Simulation summary

trigonal Sn₂TiSr₃O₉ in P-3m1 | hybrid DFT (HSE06) | bulk elastic modulus: 176 GPa
orthorhombic PtIrSr₂CN in F222 | hybrid DFT (HSE06) | calculated electronic band gap: 0.00 eV
hexagonal LuCaNaH₆ in P-6, at a pressure of 2.5 GPa | DFT (PBEsol) | calculated electronic band gap: 2.97 eV
VPt in P4/mmm, +2% uniaxial strain along [001] | DFT (PBEsol) | lowest q = 0 optical phonon frequency ν_opt (minus sign if imaginary): 166.5 1/cm